Simulation summary

Formula, System, Theory, Shortest Si–Mo bond length between adsorbate and surface [Å], Shortest bond between an Si atom of the adsorbate and an Si atom of the surface [Å], Shortest H–Mo bond length between adsorbate and surface [Å], d_max(Si-H) within the adsorbate [Å], r(Si–I) within the adsorbate [Å]
SiH2I adsorbed on silicon-terminated Mo3Si(110) after deposition of 8.9 at./nm² of silicon, simulation cell of 1.35 nm² in the surface plane, rev-vdW-DF2, 2.50, 2.65, 1.84, 1.71, 2.54